{"compound": "MnSe", "space_group": "P4/nmm", "method": "r2SCAN+rVV10", "formation energy [eV per atom]": -0.88, "lab value": "MnSe (cubic, Fm-3m): formation enthalpy -155.6 kJ/mol (298 K)"}
{"compound": "CaFe2GeO6", "space_group": "C2", "method": "r2SCAN+U", "formation energy [eV per atom]": -2.15}